1. organosilicate glass (SiCOH) with CH2 as a quarter of its bridges (modelled as Si32C16O48H32), reaction Si-C + H2 → Si-H + H-C of one molecule with one Si-C bond, at one 1.86 Å bond picked as typical, with the attacked Si bonded to 2 O and 2 C, and the leaving C to 2 H and 2 Si at angles of 107°, 110° and 115° to the bond: r2SCAN on r2SCAN+rVV10 geometries (remark: not checked against measurements; the glass is a bond-switching model) encounter complex energy relative to the infinitely separated molecule and glass 0.04 eV
2. organosilicate glass (SiCOH) with one methyl group to each Si (modelled as Si22C22O33H66), reaction Si-O + HBr → Si-Br + H-O of one molecule with one Si-O bond, at one 1.63 Å bond picked as typical, with the attacked Si bonded to 3 O and 1 C, and the leaving O to 2 Si at an angle of 133° to the bond: PBE0-D3(BJ) on r2SCAN+rVV10 geometries (remark: not checked against measurements; the glass is a bond-switching model) encounter complex energy relative to the infinitely separated molecule and glass 0.04 eV
3. a-SiOCN (11 at.% H, Si40O40N18C10H14 supercell), reaction Si-N + H2O → Si-OH + H-N of one molecule with one Si-N bond, at one 1.75 Å bond picked for a low product, with the attacked Si bonded to 2 O and 2 N, and the leaving N to 3 Si at angles of 125° and 126° to the bond: PBE0-D3(BJ) on r2SCAN+rVV10 geometries (remark: not checked against measurements; the glass is a bond-switching model) encounter complex energy relative to the infinitely separated molecule and glass -0.64 eV
4. hydrogenated amorphous SiCN with 39 atomic percent hydrogen (simulated as Si36N22C28H54), reaction Si-H + HF → Si-F + H2 of one molecule with one Si-H bond, at one 1.49 Å bond picked for a low transition state, with the attacked Si bonded to 1 H, 2 N and 1 C, and the leaving H to 1 Si: PBE0-D3(BJ) on r2SCAN+rVV10 geometries (remark: not checked against measurements; the glass is a bond-switching model) encounter complex energy relative to the infinitely separated molecule and glass -0.35 eV